Simulation summary

[r2SCAN+rVV10] Al1 In1 Te3 (Cc): shear modulus G = 16 GPa, modulus of elasticity in tension = 39 GPa
[r2SCAN+rVV10] Be1 Ga1 In1 Se4 (I-4): shear modulus G = 28 GPa, modulus of elasticity in tension = 71 GPa
[DFT-r2SCAN] Tc2Si (I4/mmm): shear modulus G = 151 GPa, modulus of elasticity in tension = 387 GPa
[DFT-r2SCAN] Ag1 Bi1 O1 Se1 (P4/nmm): shear modulus G = 33 GPa, modulus of elasticity in tension = 87 GPa